We ran one-shot HSE06 on r2SCAN+rVV10 orbitals and geometries on an antipolar Pbca Hf₀.₅Zr₀.₅O₂ (100) slab in vacuum (6 cation layers) (indices defined for lattice constants 10.0, 5.2, 5.1 Å, hafnium and zirconium occupying alternate planes, double-sided adsorption with 4 H₂O per side in a 27 Å² cell) (remark: not checked against measurements; some molecules are loosely bound and turn easily; sensitive to the arrangement of H; the k-mesh can miss a band edge) and found that its ionisation potential averaged over the two faces is 8.68 eV, its E_vac − E_CBM averaged over both faces is 2.87 eV and its calculated bandgap energy (counting any surface states) is 5.81 eV. When a slab model of the orthorhombic Pca21 HfO₂ (110) surface (free-standing, 8 cation layers) (polar c axis, coverage of 5 H₂O per 36 Å² on each face) is calculated with one-shot HSE06 on r2SCAN+rVV10 orbitals and geometries (remark: not checked against measurements; some molecules are loosely bound and turn easily; sensitive to the arrangement of H; the k-mesh can miss a band edge), the higher of the two faces' vacuum levels minus the valence band edge energy is 6.72 eV, the ionisation energy I measured to the lower of the slab's two vacuum levels is 6.52 eV, the electron affinity referenced to the higher of the slab's two vacuum levels is 0.82 eV, the electron affinity of the surface with the lower vacuum level is 0.62 eV and the calculated bandgap energy (counting any surface states) is 5.90 eV.